DFT results

Lu2 O7 Ru2(1 0 0) surface (Fd3̄m, cubic), terminated by half a plane of Lu₂Ru₂, with O beneath
functional: DFT-r2SCAN
Ru magnetic moment (topmost sites, within atomic spheres): 0.00 Bohr magnetons

Na4 O4 Pb1 (P1̄, triclinic), Oᵢ defect
functional: r2SCAN with HSE06 band edges
zero-phonon energy for electron capture at a centre of charge +1: 1.48 eV
reorganisation energy λ for electron capture by a centre of charge +1: 1.42 eV

Ge1 O5 Y2 (C2/c, monoclinic)
functional: DFT-r2SCAN
E_f: -3.18 eV/atom

simple cubic Bi(1 0 0) surface, Bi-terminated, with Bi beneath
functional: r2SCAN+rVV10
scalar surface stress ½ Tr f (positive if tensile): 0.0 N/m

C₂₂H₁₄ (P2₁, monoclinic), B(C) defect, Wyckoff position 2a at (0.18, 0.66, 0.23), chemical potentials set by the host's decomposition phases
functional: r2SCAN+rVV10 with HSE06 band edges
defect formation enthalpy with the Fermi energy at midgap: 1.33 eV

Au6 Sc1 Y1(0 1 0) surface (Pmm2, orthorhombic), terminated by half a plane of Au, with YAu beneath
functional: DFT-r2SCAN
work function φ: 4.30 eV

Ca1 I4 Sn1 (C2/m, monoclinic)
functional: r2SCAN+rVV10
energy cost of exfoliation per unit area (ΔE_exf): 11.0 meV Å⁻²
per-atom exfoliation energy: 64 meV per atom
monolayer IP: 6.08 eV

monoclinic HfO₂, W(Hf)-Lu(Hf) associate
functional: DFT-r2SCAN
complex binding energy (Lu(Hf)⁻ + W(Hf)²⁺ → (Lu(Hf)–W(Hf))⁺, energy released on pairing): 0.57 eV
complex binding energy (Lu(Hf)⁻ + W(Hf)⁺ → (Lu(Hf)–W(Hf))⁰, energy released on pairing): 0.32 eV
complex binding energy (Lu(Hf)⁻ + W(Hf)⁰ → (Lu(Hf)–W(Hf))⁻, energy released on pairing): 0.09 eV
complex binding energy (Lu(Hf)⁻ + W(Hf)⁻ → (Lu(Hf)–W(Hf))²⁻, energy released on pairing): -0.26 eV

Sr2FePtO6 (P21/c)
functional: r2SCAN+U
Fermi-level DOS including spin-orbit effects: 0.40 per eV per atom

tetragonal Ruddlesden-Popper Sr₃Hf₂O₇(1 1 0) surface, terminated by half a plane of O, with Sr₃Hf₂O₃ beneath, from the bulk band edges
functional: DFT-r2SCAN
ionization energy: 6.02 eV

Ca3 N3 V1 (Cmcm, orthorhombic), Va(N) defect, 8g site at (0.19, 0.62, 0.25), under growth conditions most favorable to the defect
functional: r2SCAN with HSE06 band edges
E_form at the VBM (q = +3): 0.10 eV
E_form at the VBM (q = +2): -0.32 eV
E_form at the VBM (q = +1): -0.01 eV
E_form at the VBM (q = 0): 1.19 eV
E_form at the VBM (q = -1): 3.39 eV

Mg1 S3 Zn2 (Imm2, orthorhombic), Fe(Mg) defect
functional: DFT-HSE06
(+/0) level relative to the valence band maximum: 0.81 eV
(+/0) level's depth below the conduction band minimum: 2.88 eV
(0/-) level relative to the valence band maximum: 3.55 eV
(0/-) level's depth below the conduction band minimum: 0.14 eV